DFT results

zincblende cadmium telluride, antimony dopant on a cadmium site; HSE; dNN(Sb–Te) at q = +2 2.83 angstrom; Sb displacement from the ideal lattice site, charge state +2 0.03 angstrom; dNN(Sb–Te) at q = +1 2.88 angstrom; Sb displacement from the ideal lattice site, charge state +1 0.18 angstrom; dNN(Sb–Te) at q = 0 2.89 angstrom; Sb displacement from the ideal lattice site, charge state 0 1.03 angstrom